Formula; Symmetry; System; Method; Remark; Result
Co2Ni2InSb; P-6m2, #187; -; SevenNet-0 (machine-learned potential); not the ground state; average volume per atom 14.0 Å³/atom
Co2AlSi2; P-3m1, #164; zinc-for-cobalt substitution, 1/12 substitution; r2SCAN; -; "unit-cell parameter a 3.933 angstrom; lattice constant c 4.582 angstrom; mean distance between the dopant and its 11 nearest neighbours 2.553 angstrom; ΔV_atom/V_atom 2.038 %"